First-principles data

Task: estimate the harmonic transition-state theory on RPBE//rev-vdW-DF2 result for the reaction cyclo[CH2CH2CH2CH2CHCH]* → cyclo[CH2CH2CH2CHCHCH]* + H* on Mo(111).
Answer: log10 of the forward rate constant in s⁻¹ (200 °C) 11.8, log10 of the forward rate constant in s⁻¹ (300 °C) 12.0, log10 of the forward rate constant in s⁻¹ (400 °C) 12.2, log10 of the backward rate constant in s⁻¹ (300 °C, per site at unit coverages) 7.5 and log10 of the reaction probability per collision from the gas (300 °C) -4.8

Q: What does harmonic transition-state theory on r2SCAN+rVV10//rev-vdW-DF2 give for the surface reaction CH₂CO_ads → CHCO_ads + H_ads on single-crystal Ru(10-11) (remark: the same calculation in rev-vdW-DF2 missed its lab check on barriers)?
A: The log10 of the forward rate constant in s⁻¹ (200 °C) is 9.0, the log10 of the forward rate constant in s⁻¹ (300 °C) is 9.8, the log10 of the forward rate constant in s⁻¹ (400 °C) is 10.3, the log10 of the backward rate constant in s⁻¹ (300 °C, per site at unit coverages) is 5.2 and the log10 of the reaction probability per collision from the gas (300 °C) is 0.0.